Computed values

At the HSE06 + transition-state theory with r2SCAN prefactors level, H at an interstitial site in amorphous In-Ta oxide (In:Ta = 5:1 at. ratio) (mean across sites) (remark: a learned potential made the glass; not checked against measurements; leaves out hops that are too fast for the theory, which lowers the mean) shows a log10 of the lowest-barrier hop's rate per second (charge +1, the proton moves to another O, at 400 °C) of 8.4.
According to DD-PBE0 + transition-state theory with r2SCAN prefactors, V_O in a-InGaZnO4 (cooling rate 3 K/ps) (mean across sites) (remark: a learned potential made the glass; not checked against measurements; in r2SCAN it would probably ionise first at most sites; a larger cell would probably lower r2SCAN's barrier at most sites) has a log10 of the lowest-barrier hop's rate per second (charge 0, the vacancy moves, at 100 °C) of -9.3, a log10 of the lowest-barrier hop's rate per second (charge 0, the vacancy moves, at 250 °C) of -2.7 and a log10 of the lowest-barrier hop's rate per second (charge 0, the vacancy moves, at 400 °C) of 1.0.
According to DD-PBE0 + transition-state theory with r2SCAN prefactors, an O vacancy in amorphous In-Zn oxide (In:Zn = 1:1) (mean over sites) (remark: a learned potential made the glass; not checked against measurements; only 8 of 28 sites gave a value; in r2SCAN it would probably ionise first at most sites; a larger cell would probably lower r2SCAN's barrier at most sites) has a log10 of the lowest-barrier hop's rate per second (charge 0, the vacancy moves, at 100 °C) of -12.0, a log10 of the lowest-barrier hop's rate per second (charge 0, the vacancy moves, at 250 °C) of -4.7 and a log10 of the lowest-barrier hop's rate per second (charge 0, the vacancy moves, at 400 °C) of -0.6.
At the HSE06 + transition-state theory with r2SCAN prefactors level, interstitial H in amorphous In-Ga-Zn oxide (In:Ga:Zn = 10:1:1) (mean over sites) (remark: a learned potential made the glass; not checked against measurements; in r2SCAN it would probably ionise first at some sites) shows a log10 of the lowest-barrier hop's rate per second (charge -1, H moves among the metals, at 100 °C) of 1.4.